With r²SCAN+rVV10, we obtain for Cr2Re4O16(O2)·12H2O [P-1, #2] a density of 3.47 g/cm³ and a cohesive energy of 4.35 eV/atom.
Calculations on VO [Pmmn, #59] with r2SCAN yield a density of 5.72 g/cm³, an energy above competing phases of 35 meV/atom and a cohesive energy of 5.98 eV/atom. As measured, VO (Fm-3m) has a density of 5.55 g/cm³ (298 K) and a cohesive energy of 1195 kJ/mol, or 6.193 eV per atom (heats of formation).